Calculated properties

Within harmonic transition-state theory on r²SCAN+rVV10//rev-vdW-DF2, the reaction MoO2(acac)2* → MoO2(acac)* + acac* on Mo(110) precovered with 4.6 H per nm² (1.75 nm² cell, acac: acetylacetonate) (remark: the same calculation in rev-vdW-DF2 missed its lab check on clean surfaces' barriers; the barrier may be too high, as the path starts above the reactants' lowest state; only an estimate, as no saddle converged; may be too fast, as any rise to the separated fragments isn't counted; further bonds break past the saddle) is found to have a log10 of the reactive sticking probability at 300 °C, assuming no blocking by the layer of 0.0.
the reaction Al(CH3)3* → Al(CH3)2* + CH3* on Ru(10-15) precovered with 7.4 CH3 per nm² (1.35 nm² cell) was studied in harmonic transition-state theory on r²SCAN+rVV10//rev-vdW-DF2 (remark: the same calculation in rev-vdW-DF2 missed its lab check on clean surfaces' barriers; the layer rearranges into a higher form than its reference, and a lower one may exist; any barrier to entering the layer is left out; may be too fast, as any rise to the separated fragments isn't counted), where its log10 of the reactive sticking probability at 300 °C, assuming no blocking by the layer equals 0.0.
the reaction CH3CH2OH* → CH2CH2OH* + H* on Ir(111) precovered with 1.9 hfac per nm² (1.61 nm² cell, hfac: hexafluoroacetylacetonate) was studied in harmonic transition-state theory on r²SCAN+rVV10//rev-vdW-DF2 (remark: the same calculation in rev-vdW-DF2 missed its lab check on clean surfaces' barriers; any barrier to entering the layer is left out), where its log10 of the reactive sticking probability at 300 °C, assuming no blocking by the layer equals 0.0.